Relaxed structures from a DFT study of the reaction GeH4(g) → GeH3* + H* (dissociative adsorption; GeH3 goes to the Ga atom and H to the P atom) at two bonded surface atoms (bare Ga and bare P) on clean GaP(110)

They can include metastable forms, forms that only their symmetry keeps from distorting, and reference structures, such as a clean host or a free molecule. Many lattices were held, and may come from another functional. Learned potentials proposed many of the starting structures, and made any amorphous part.

A slab (30 Ga, 1 Ge, 16 H and 30 P atoms), relaxed in r2SCAN+rVV10 with the first 24 atoms held:
77
Lattice="11.5332 0 0 0 10.8736 0 0 0 25" pbc="T T F"
H 1.922 3.625 6
H 5.767 3.625 6
H 9.611 3.625 6
H 1.922 9.062 6
H 5.767 9.062 6
H 9.611 9.062 6
H 0 0.534 6.114
H 3.844 0.534 6.114
H 7.689 0.534 6.114
H 0 5.97 6.114
H 3.844 5.97 6.114
H 7.689 5.97 6.114
P 0 1.359 7.282
P 3.844 1.359 7.282
P 7.689 1.359 7.282
Ga 1.922 2.718 7.282
Ga 5.767 2.718 7.282
Ga 9.611 2.718 7.282
P 0 6.796 7.282
P 3.844 6.796 7.282
P 7.689 6.796 7.282
Ga 1.922 8.155 7.282
Ga 5.767 8.155 7.282
Ga 9.611 8.155 7.282
P 1.923 4.013 9.217
P 5.767 4.012 9.215
P 9.611 4.012 9.217
Ga 0 5.372 9.179
Ga 3.845 5.372 9.178
Ga 7.688 5.372 9.178
P 1.922 9.449 9.217
P 9.611 9.449 9.217
P 5.767 9.45 9.217
Ga 0 10.81 9.18
Ga 3.844 10.81 9.18
Ga 7.69 10.81 9.179
P 0.002 1.276 11.126
P 3.845 1.276 11.125
P 7.689 1.276 11.123
Ga 1.924 2.645 11.114
Ga 5.767 2.644 11.112
Ga 9.612 2.643 11.114
P 0.001 6.71 11.126
P 3.844 6.712 11.125
P 7.689 6.714 11.124
Ga 1.922 8.081 11.115
Ga 5.765 8.082 11.113
Ga 9.613 8.081 11.114
P 1.927 4.018 13.046
P 5.771 4.016 13.027
P 9.611 4.017 13.047
P 1.929 9.459 13.042
P 5.767 9.469 13.036
P 9.611 9.462 13.037
Ga 0.002 5.376 13.109
Ga 3.853 5.379 13.107
Ga 7.687 5.381 13.104
Ga 0.004 10.816 13.109
Ga 3.846 10.833 13.118
Ga 7.69 10.831 13.113
Ga 1.929 2.268 14.57
Ga 9.616 2.266 14.57
Ga 1.928 7.71 14.562
Ga 5.771 7.724 14.554
Ga 9.627 7.717 14.557
Ga 5.774 2.347 14.652
P 0.006 1.131 15.164
P 3.851 1.142 15.17
P 7.694 1.132 15.161
P 0.007 6.57 15.165
P 3.854 6.578 15.161
P 7.695 6.589 15.152
H 5.78 3.765 16.088
H 7.831 3.798 17.482
Ge 6.319 3.911 17.545
H 5.845 5.271 18.027
H 5.703 2.77 18.341

A slab (30 Ga, 1 Ge, 16 H and 30 P atoms), relaxed in r2SCAN+rVV10 with the first 24 atoms held:
77
Lattice="11.5332 0 0 0 10.8736 0 0 0 25" pbc="T T F"
H 1.922 3.625 6
H 5.767 3.625 6
H 9.611 3.625 6
H 1.922 9.062 6
H 5.767 9.062 6
H 9.611 9.062 6
H 0 0.534 6.114
H 3.844 0.534 6.114
H 7.689 0.534 6.114
H 0 5.97 6.114
H 3.844 5.97 6.114
H 7.689 5.97 6.114
P 0 1.359 7.282
P 3.844 1.359 7.282
P 7.689 1.359 7.282
Ga 1.922 2.718 7.282
Ga 5.767 2.718 7.282
Ga 9.611 2.718 7.282
P 0 6.796 7.282
P 3.844 6.796 7.282
P 7.689 6.796 7.282
Ga 1.922 8.155 7.282
Ga 5.767 8.155 7.282
Ga 9.611 8.155 7.282
P 1.923 4.014 9.219
P 5.765 4.003 9.232
P 9.61 4.011 9.217
Ga 3.85 5.37 9.18
Ga 7.684 5.368 9.174
Ga 11.53 5.37 9.176
P 1.925 9.447 9.219
P 5.766 9.448 9.218
P 9.613 9.457 9.212
Ga 0.003 10.81 9.178
Ga 3.847 10.811 9.17
Ga 7.687 10.811 9.179
P 0.003 1.279 11.126
P 3.849 1.28 11.107
P 7.693 1.284 11.119
Ga 1.924 2.646 11.117
Ga 9.613 2.649 11.118
P 3.847 6.7 11.136
P 7.699 6.725 11.105
P 11.522 6.713 11.117
Ga 1.92 8.063 11.107
Ga 5.768 8.078 11.115
Ga 9.611 8.096 11.109
Ga 5.78 2.654 11.158
P 1.922 4.033 13.047
P 1.9 9.434 13.033
P 5.782 9.465 13.038
P 9.586 9.474 13.036
Ga 3.825 10.759 13.028
Ga 7.676 0.005 13.12
P 5.817 4.019 13.078
P 9.616 4.014 13.053
Ga 3.889 5.375 13.134
Ga 7.704 5.409 13.08
Ga 11.531 5.388 13.099
Ga 11.519 10.808 13.095
H 4.247 2.293 13.948
Ga 1.772 2.293 14.567
Ga 9.592 2.26 14.584
Ga 1.924 7.694 14.561
Ga 5.79 7.718 14.56
Ga 9.624 7.725 14.552
P 3.848 1.314 14.918
Ga 6.069 2.808 15.117
P 7.692 1.135 15.187
P 11.484 1.085 15.185
P 0 6.569 15.16
P 3.861 6.597 15.168
P 7.711 6.578 15.15
Ge 5.327 3.749 17.224
H 3.803 3.892 17.219
H 5.947 5.089 17.609
H 5.687 2.715 18.298

A slab (30 Ga, 1 Ge, 16 H and 30 P atoms), relaxed in r2SCAN+rVV10 with the first 24 atoms held:
77
Lattice="11.5332 0 0 0 10.8736 0 0 0 25" pbc="T T F"
H 1.922 3.625 6
H 5.767 3.625 6
H 9.611 3.625 6
H 1.922 9.062 6
H 5.767 9.062 6
H 9.611 9.062 6
H 0 0.534 6.114
H 3.844 0.534 6.114
H 7.689 0.534 6.114
H 0 5.97 6.114
H 3.844 5.97 6.114
H 7.689 5.97 6.114
P 0 1.359 7.282
P 3.844 1.359 7.282
P 7.689 1.359 7.282
Ga 1.922 2.718 7.282
Ga 5.767 2.718 7.282
Ga 9.611 2.718 7.282
P 0 6.796 7.282
P 3.844 6.796 7.282
P 7.689 6.796 7.282
Ga 1.922 8.155 7.282
Ga 5.767 8.155 7.282
Ga 9.611 8.155 7.282
P 1.922 4.012 9.217
P 5.767 4.012 9.216
P 9.611 4.012 9.218
Ga 0 5.372 9.178
Ga 3.845 5.371 9.178
Ga 7.688 5.372 9.178
P 1.921 9.449 9.217
P 5.767 9.45 9.217
P 9.611 9.449 9.217
Ga -0.001 10.809 9.178
Ga 3.844 10.809 9.179
Ga 7.689 10.809 9.179
P 0 1.274 11.126
P 3.844 1.276 11.125
P 7.689 1.275 11.124
Ga 1.922 2.643 11.113
Ga 5.766 2.642 11.111
Ga 9.611 2.643 11.115
P 0 6.709 11.126
P 3.844 6.711 11.124
P 7.689 6.713 11.124
Ga 1.922 8.08 11.113
Ga 5.765 8.081 11.113
Ga 9.612 8.078 11.112
P 1.923 4.017 13.045
P 5.766 4.014 13.026
P 9.607 4.017 13.047
P 1.926 9.46 13.039
P 5.763 9.467 13.036
P 9.608 9.458 13.036
Ga 3.849 5.377 13.105
Ga 7.682 5.378 13.104
Ga 11.532 5.375 13.109
Ga 0 10.814 13.108
Ga 3.844 10.834 13.118
Ga 7.688 10.826 13.112
Ga 1.923 2.267 14.57
Ga 9.608 2.264 14.568
Ga 1.914 7.712 14.558
Ga 5.754 7.721 14.552
Ga 9.613 7.713 14.557
Ga 5.768 2.348 14.653
P -0.001 1.13 15.162
P 3.845 1.14 15.17
P 7.688 1.131 15.161
P 3.839 6.577 15.158
P 7.68 6.587 15.151
P 11.529 6.571 15.164
H 5.776 3.76 16.076
H 7.8 3.816 17.504
Ge 6.286 3.903 17.545
H 5.783 5.254 18.022
H 5.672 2.747 18.321

A slab (30 Ga, 1 Ge, 16 H and 30 P atoms), relaxed in r2SCAN+rVV10 with the first 24 atoms held:
77
Lattice="11.5332 0 0 0 10.8736 0 0 0 25" pbc="T T F"
H 1.922 3.625 6
H 5.767 3.625 6
H 9.611 3.625 6
H 1.922 9.062 6
H 5.767 9.062 6
H 9.611 9.062 6
H 0 0.534 6.114
H 3.844 0.534 6.114
H 7.689 0.534 6.114
H 0 5.97 6.114
H 3.844 5.97 6.114
H 7.689 5.97 6.114
P 0 1.359 7.282
P 3.844 1.359 7.282
P 7.689 1.359 7.282
Ga 1.922 2.718 7.282
Ga 5.767 2.718 7.282
Ga 9.611 2.718 7.282
P 0 6.796 7.282
P 3.844 6.796 7.282
P 7.689 6.796 7.282
Ga 1.922 8.155 7.282
Ga 5.767 8.155 7.282
Ga 9.611 8.155 7.282
P 1.922 4.011 9.215
P 5.766 4.013 9.218
P 9.611 4.013 9.217
Ga 0 5.372 9.179
Ga 3.843 5.372 9.178
Ga 7.688 5.372 9.179
P 5.767 9.45 9.216
P 9.61 9.449 9.217
P 1.922 9.45 9.217
Ga 3.845 10.81 9.18
Ga 7.688 10.81 9.18
Ga 11.532 10.81 9.18
P -0.001 1.277 11.125
P 3.844 1.275 11.125
P 7.689 1.277 11.125
Ga 1.922 2.643 11.11
Ga 5.765 2.645 11.116
Ga 9.612 2.645 11.114
P 0 6.712 11.125
P 3.844 6.714 11.123
P 7.69 6.711 11.126
Ga 1.921 8.083 11.113
Ga 5.768 8.08 11.111
Ga 9.612 8.082 11.115
P 1.923 4.013 13.025
P 5.765 4.022 13.047
P 9.612 4.018 13.045
P 1.918 9.468 13.036
P 5.765 9.462 13.033
P 9.614 9.462 13.04
Ga 0.005 5.377 13.107
Ga 3.838 5.38 13.104
Ga 7.69 5.379 13.111
Ga 0 10.835 13.118
Ga 3.843 10.825 13.113
Ga 7.69 10.82 13.11
Ga 5.764 2.271 14.57
Ga 9.616 2.269 14.571
Ga 1.914 7.722 14.553
Ga 5.772 7.718 14.553
Ga 9.609 7.714 14.561
Ga 1.927 2.347 14.653
P 0.004 1.14 15.17
P 3.846 1.131 15.16
P 7.689 1.137 15.165
P 0 6.576 15.16
P 3.84 6.59 15.151
P 7.687 6.575 15.164
H 1.947 3.768 16.059
H 3.968 3.839 17.488
Ge 2.453 3.893 17.531
H 1.919 5.225 18.027
H 1.861 2.711 18.284

A slab (30 Ga, 1 Ge, 16 H and 30 P atoms), relaxed in r2SCAN+rVV10 with the first 24 atoms held:
77
Lattice="11.5332 0 0 0 10.8736 0 0 0 25" pbc="T T F"
H 1.922 3.625 6
H 5.767 3.625 6
H 9.611 3.625 6
H 1.922 9.062 6
H 5.767 9.062 6
H 9.611 9.062 6
H 0 0.534 6.114
H 3.844 0.534 6.114
H 7.689 0.534 6.114
H 0 5.97 6.114
H 3.844 5.97 6.114
H 7.689 5.97 6.114
P 0 1.359 7.282
P 3.844 1.359 7.282
P 7.689 1.359 7.282
Ga 1.922 2.718 7.282
Ga 5.767 2.718 7.282
Ga 9.611 2.718 7.282
P 0 6.796 7.282
P 3.844 6.796 7.282
P 7.689 6.796 7.282
Ga 1.922 8.155 7.282
Ga 5.767 8.155 7.282
Ga 9.611 8.155 7.282
P 1.923 4.019 9.211
P 5.767 4.005 9.229
P 9.61 4.011 9.217
Ga 3.852 5.371 9.178
Ga 7.685 5.369 9.176
Ga 11.529 5.37 9.173
P 1.923 9.448 9.217
P 5.769 9.447 9.219
P 9.608 9.451 9.215
Ga 3.848 10.804 9.164
Ga 7.688 10.812 9.18
Ga 11.532 10.807 9.178
P -0.001 1.28 11.121
P 3.851 1.292 11.09
P 7.69 1.282 11.12
Ga 1.918 2.644 11.099
Ga 9.608 2.648 11.119
P 3.847 6.706 11.128
P 7.694 6.705 11.122
P 11.523 6.714 11.113
Ga 1.919 8.066 11.105
Ga 5.774 8.072 11.112
Ga 9.605 8.087 11.111
Ga 5.782 2.659 11.155
P 1.921 4.049 13.011
P 1.915 9.45 13.029
P 5.794 9.459 13.037
P 9.596 9.479 13.029
Ga 3.855 10.761 12.983
Ga 7.683 0.007 13.129
P 5.776 3.974 13.097
P 9.605 4.008 13.056
Ga 3.892 5.373 13.115
Ga 7.67 5.37 13.104
Ga 11.514 5.388 13.091
Ga 11.528 10.816 13.095
Ga 1.777 2.335 14.531
Ga 1.928 7.692 14.537
Ga 9.619 7.725 14.534
Ga 9.578 2.257 14.593
Ga 5.784 7.706 14.555
P 3.873 1.36 14.832
Ga 5.911 2.694 15.094
P 0.001 6.575 15.144
P 7.709 6.581 15.148
P 7.678 1.133 15.184
P 11.509 1.109 15.18
P 3.854 6.585 15.158
H 3.692 0.491 15.935
Ge 5.437 3.723 17.24
H 3.922 3.902 17.402
H 6.108 5.061 17.537
H 5.879 2.729 18.325

A slab (30 Ga, 1 Ge, 16 H and 30 P atoms), relaxed in r2SCAN+rVV10 with the first 24 atoms held:
77
Lattice="11.5332 0 0 0 10.8736 0 0 0 25" pbc="T T F"
H 1.922 3.625 6
H 5.767 3.625 6
H 9.611 3.625 6
H 1.922 9.062 6
H 5.767 9.062 6
H 9.611 9.062 6
H 0 0.534 6.114
H 3.844 0.534 6.114
H 7.689 0.534 6.114
H 0 5.97 6.114
H 3.844 5.97 6.114
H 7.689 5.97 6.114
P 0 1.359 7.282
P 3.844 1.359 7.282
P 7.689 1.359 7.282
Ga 1.922 2.718 7.282
Ga 5.767 2.718 7.282
Ga 9.611 2.718 7.282
P 0 6.796 7.282
P 3.844 6.796 7.282
P 7.689 6.796 7.282
Ga 1.922 8.155 7.282
Ga 5.767 8.155 7.282
Ga 9.611 8.155 7.282
P 1.923 4.018 9.211
P 5.767 4.006 9.229
P 9.61 4.013 9.218
Ga 3.851 5.371 9.177
Ga 7.684 5.37 9.176
Ga 11.53 5.371 9.173
P 1.923 9.449 9.218
P 5.768 9.447 9.219
P 9.608 9.451 9.214
Ga 3.847 10.805 9.168
Ga 7.687 10.812 9.177
Ga 11.531 10.807 9.178
P 3.85 1.295 11.096
P 7.688 1.281 11.115
P 11.528 1.28 11.121
Ga 1.915 2.644 11.099
Ga 9.605 2.65 11.119
P 3.846 6.705 11.128
P 7.692 6.707 11.123
P 11.526 6.715 11.112
Ga 1.922 8.072 11.108
Ga 5.769 8.073 11.114
Ga 9.607 8.084 11.109
Ga 5.781 2.659 11.154
P 1.915 4.049 13.009
P 1.918 9.466 13.03
P 5.784 9.46 13.04
P 9.597 9.467 13.026
Ga 3.86 10.786 13.005
P 5.775 3.974 13.096
P 9.6 4.006 13.059
Ga 3.887 5.37 13.114
Ga 7.665 5.371 13.103
Ga 11.506 5.388 13.09
Ga 11.523 10.816 13.094
Ga 7.686 10.865 13.112
Ga 1.775 2.341 14.535
Ga 1.907 7.7 14.526
Ga 9.597 7.719 14.542
Ga 9.578 2.249 14.591
Ga 5.759 7.704 14.557
P 3.884 1.396 14.865
Ga 5.95 2.693 15.09
P 11.52 6.576 15.142
P 7.689 1.101 15.162
P 11.512 1.107 15.181
P 3.826 6.586 15.151
P 7.684 6.578 15.154
H 3.704 0.518 15.962
Ge 5.969 3.732 17.279
H 5.246 5.065 17.45
H 7.427 3.91 17.714
H 5.333 2.733 18.259

A slab (30 Ga, 1 Ge, 16 H and 30 P atoms), relaxed in r2SCAN+rVV10 with the first 24 atoms held:
77
Lattice="11.5332 0 0 0 10.8736 0 0 0 25" pbc="T T F"
H 1.922 3.625 6
H 5.767 3.625 6
H 9.611 3.625 6
H 1.922 9.062 6
H 5.767 9.062 6
H 9.611 9.062 6
H 0 0.534 6.114
H 3.844 0.534 6.114
H 7.689 0.534 6.114
H 0 5.97 6.114
H 3.844 5.97 6.114
H 7.689 5.97 6.114
P 0 1.359 7.282
P 3.844 1.359 7.282
P 7.689 1.359 7.282
Ga 1.922 2.718 7.282
Ga 5.767 2.718 7.282
Ga 9.611 2.718 7.282
P 0 6.796 7.282
P 3.844 6.796 7.282
P 7.689 6.796 7.282
Ga 1.922 8.155 7.282
Ga 5.767 8.155 7.282
Ga 9.611 8.155 7.282
P 1.923 4.019 9.213
P 5.768 4.008 9.224
P 9.61 4.012 9.219
Ga 3.852 5.373 9.18
Ga 7.686 5.371 9.178
Ga 11.53 5.373 9.176
P 1.923 9.448 9.217
P 5.768 9.447 9.22
P 9.61 9.451 9.216
Ga -0.001 10.807 9.179
Ga 3.846 10.804 9.165
Ga 7.689 10.812 9.179
P 3.852 1.298 11.086
P 7.69 1.279 11.121
P 11.531 1.278 11.126
Ga 1.916 2.645 11.102
Ga 9.608 2.65 11.122
Ga 5.785 2.659 11.144
P 3.847 6.705 11.132
P 7.693 6.709 11.125
P 11.527 6.716 11.119
Ga 1.923 8.07 11.108
Ga 5.771 8.074 11.115
Ga 9.607 8.088 11.115
P 1.923 4.044 13.018
P 1.924 9.455 13.029
P 5.786 9.459 13.043
P 9.595 9.473 13.036
Ga 3.859 10.785 12.988
P 5.777 3.974 13.076
P 9.606 4.014 13.06
Ga 3.893 5.369 13.121
Ga 7.667 5.374 13.107
Ga 11.519 5.393 13.102
Ga 11.53 10.809 13.098
Ga 7.682 10.872 13.13
Ga 1.777 2.326 14.534
Ga 9.607 7.721 14.549
Ga 9.572 2.26 14.592
Ga 1.934 7.712 14.561
Ga 5.771 7.708 14.571
P 3.872 1.347 14.879
Ga 5.92 2.684 15.058
P 7.676 1.127 15.182
P 11.502 1.109 15.182
P 0.001 6.586 15.155
P 3.847 6.571 15.167
P 7.696 6.577 15.162
H 5.74 3.561 16.327
H 2.478 9.796 16.358
H 4.959 9.85 16.6
Ge 3.688 10.704 16.605
H 3.537 0.561 17.933
